crystal  symmetry  case  method  remark  result  observed
Sc2Ag3Ga2(110)  Cmmm, No. 65  12.0-Å-thick slab  r²SCAN+D3(BJ)-ATM  doubtful: the differences between the cells may be largely numerical noise or rounding  workfunction 3.9 eV  -
La4Ag2As4SO  Cm  -  DFT-HSE06  -  crystallographic density Dx 6.384 g/cm³; mean nearest-neighbor separation 2.558 Å; length of lattice vector a 16.04 Å; unit-cell edge length b 4.447 Å; cell length c 11.28 Å; cell angle beta (conventional cell) 133.7 °  -
Nb3WMo2  Cmmm  -  r²SCAN+SOC  -  density of electronic states g(E) within roughly 0.2 eV on either side of the Fermi level 0.614 states/eV per atom  -
Nb3WMo4  P4/mmm, No. 123  Ta substitutional on Mo (8-fold site), 12.5% Ta substitution  DFT-PBEsol  -  density of electronic states g(E) within roughly 0.4 eV on either side of the Fermi level 0.607 states/eV per atom  -
PtCuAl  -  (110) surface slab, roughly 8 angstroms thick  r²SCAN+SOC  -  workfunction 4.6 eV  -
Ca2GaGeAs(010)  P2_1/m, No. 11  8.3-Å-thick slab  HSE12  -  ionization potential (IP) 4.0 eV  -
Ru3CuAl2(10-10)  P-3m1, No. 164  3.6-Å-thick slab  DFT-r2SCAN  -  mean nearest-neighbor separation 2.434 Å; film thickness t from the outermost nuclear positions 2.698 Å; smallest interatomic separation 2.370 Å  -
NbMo3S8  Cm, No. 8  -  HSE12s  -  density of electronic states g(E) within roughly 0.4 eV on either side of the Fermi level 0.217 states/eV per atom  -
CaPtGe  P2_13, No. 198  -  DFT-r2SCAN  -  density of electronic states g(E) within roughly 0.4 eV on either side of the Fermi level 0.279 states/eV per atom  -
CaBi2O6  P-31m, No. 162  neutral interstitial He, 27-atom cell, chemical potentials of the pure elements  DFT-HSE06  doubtful: it includes the strain energy of another functional's geometry  E_form 0.8 eV  -
Pt2PdIn4  R-3m, No. 166  -  DFT-PBEsol  -  mean atomic volume 21 Å³ per atom  -
Ge3C2  I-4m2  neutral C vacancy (site 1 of 2), 50-atom cell, Ge-rich  DFT-r2SCAN  -  E_form 3.2 eV  -
TiTa5Al2C4  P-3m1, No. 164  neutral C monovacancy (next to 3 Ta and 3 Ti), simulation box of 48 atoms  BEEF-vdW  -  density of electronic states g(E) within roughly 0.4 eV on either side of the Fermi level 0.267 states/eV per atom  -
KNa2CrO4  I-42m, No. 121  -  HISS  -  highest spin magnetic moment among all atomic sites 0.853 Bohr magnetons  -
In3Ga3Se4Te2  Cm  sheet, 1 layer  DFT (LDA)  -  directionally averaged hole effective mass (harmonic mean) 0.263 m0  -
MgMn2Cl6  C2/m  -  DFT-r2SCAN  not the ground state; doubtful: it includes the strain energy of another functional's geometry  formation energy -1.8 eV/atom  -
SrYGa4(100)  I-4m2, No. 119  4.2-Å-thick slab  r²SCAN+SOC  doubtful: it includes the strain energy of another functional's geometry  γ_surf 1.0 J/m²  -
BaPd4BiP2  P4/mmm  As substituting for Bi, 1 in 4  DFT-HSE06  doubtful: it includes the strain energy of another functional's geometry  substitutional energy 0.0 eV  -
B2 CoFe  -  Cd substitutional on Co, 1 of 16 replaced  DFT-r2SCAN  -  length of lattice vector a 2.862 Å; average distance from the dopant site to its 8 nearest neighbors 2.571 Å; change in average atomic volume 2.509 %  -
alpha-dicobalt silicide  -  Pt substitutional on Co (site 1 of 2), 1 of 16 replaced  GAM  doubtful: it includes the strain energy of another functional's geometry  substitutional energy 0.3 eV  -
Mg3SSe2  Cc, No. 9  Te substitutional on S, 1 of 6 replaced  PBEsol+D3(BJ)  doubtful: it includes the strain energy of another functional's geometry  substitutional energy 1.7 eV  -
ordered Cd0.25Hg0.25Zn0.5Te(010)  Cm, No. 8  6.6-Å-thick slab  HSE12  -  CBM depth below vacuum 3.3 eV  -
Li2CoSnS4  Pc, No. 7  -  r²SCAN0  -  calculated largest eigenvalue gap in the neighborhood of the Fermi level 4.105 eV; calculated HOMO-LUMO gap 4.105 eV; highest spin magnetic moment among all atomic sites 2.651 Bohr magnetons  band gap 2.42 eV (monoclinic)
Ta3NbMoS10  Cm, No. 8  Se substitutional on S (site 7 of 10), 1 of 30 replaced  optB86b-vdW  doubtful: the average over energy may be far from the value at the Fermi level itself, and can even change the other way  density of electronic states g(E) within roughly 0.4 eV on either side of the Fermi level 0.538 states/eV per atom  -